baddeleyite-type hafnium oxide, (C(O) + Sn(Hf)) complex, at the O site with 3 Hf neighbors (average distance 2.08 Å), spin moment 1 μB in the +3 charge state and 0 μB in the +2 charge state; HSE06 (remark: it has rearranged away from the named sites; one charge is never the lowest (negative U); such values missed their lab check); FWHM at 0 K of the luminescence from electron capture by a centre of charge +3 0.60 eV
rhombohedral perovskite lanthanum aluminate, V(Al) center, spin state with total moment 2 μB for defect charge +1 and 1 μB for defect charge 0, metastable form of the defect at charge 0; DD-r2SCAN (remark: the same atoms are lower as another defect; such values missed their lab check); FWHM at 0 K of the luminescence from electron capture by a centre of charge +1 0.58 eV
α-Al2O3 (R-3c), Tc on Al's site, net spin 2 μB at charge 0 and 1 μB at charge -1; HISS (remark: such values missed their lab check); FWHM at 0 K of the luminescence from electron capture by a centre of charge 0 0.74 eV; emission linewidth at 0 K for hole capture by the -1 charge state 0.74 eV
diamond cubic silicon (No. 227), (Al(Si) + Cᵢ) complex, spin state with total moment 0 μB for defect charge +1 and 1 μB for defect charge 0, metastable form of the defect at charge 0; DD-r2SCAN (remark: it has rearranged away from the named sites; the same atoms are lower as another defect; such values missed their lab check); FWHM at 0 K of the luminescence from electron capture by a centre of charge +1 0.09 eV; emission linewidth at 0 K for hole capture by the 0 charge state 0.08 eV
wurtzite GaN (P63mc), As on N's site next to a vacancy of N, net spin 0 μB at charge +3 and 1 μB at charge +2, in a metastable form at charge +2; r2SCAN (remark: one charge is never the lowest (negative U); one charge would lose its carrier to a band; such values missed their lab check); FWHM at 0 K of the luminescence from electron capture by a centre of charge +3 0.38 eV
zincite (zinc oxide), Au(Zn) center, net magnetization 1 μB (q = +2), 0 μB (q = +1); HISS (remark: such values missed their lab check); FWHM at 0 K of the luminescence from electron capture by a centre of charge +2 0.44 eV
C (Fd-3m), Si on C's site next to a vacancy of C, net spin 2 μB at charge 0 and 1 μB at charge -1; HISS (remark: such values missed their lab check); FWHM at 0 K of the luminescence from electron capture by a centre of charge 0 0.42 eV; emission linewidth at 0 K for hole capture by the -1 charge state 0.18 eV
cubic scandium oxide (No. 206), V(O) center, net magnetization 1 μB (q = +1), 0 μB (q = 0); DD-r2SCAN (remark: such values missed their lab check); FWHM at 0 K of the luminescence from electron capture by a centre of charge +1 0.53 eV; emission linewidth at 0 K for hole capture by the 0 charge state 0.56 eV